crystal; space group; system; functional; result
MgCuZn; Imma; (112) facet; r²SCAN; vacuum work function 4.1 eV
ordered LaCuTe1.5Se0.5; P21; -; r2SCAN+rVV10; volume 26 Å^3/atom
ZnIn2SiN4; Pmn21; -; r²SCAN; magnetic moment per atom 0.0 μB/atom
Sc4ON3; P4/mmm; -; r²SCAN; "theoretical density 4.39 g/cm^3; E_compound − E_competing phases 19 meV per atom; cohesive energy per atom 6.66 eV per atom; DOS(EF) 0.16 per eV per atom"
Ho6MnBi2; P-62m; -; r²SCAN; volume 28 Å^3/atom
FePd2; I4/mmm; neutral vacancy on the iron sublattice, iron chemical potential at its upper limit; r²SCAN; ΔEf 1.3 eV
Ni4GaSi7; I-42m; hydrogen interstitial; r²SCAN; "interstitial hydrogen binding energy -1.68 eV; partial atomic volume of a single added H atom 4.1 Å^3; ΔM_tot of the cell on adding one H atom 0.00 μB"
Be2Al3As3Te2; R3m; -; r²SCAN; "modulus of rigidity 43 GPa; Young's modulus (Y) 107 GPa"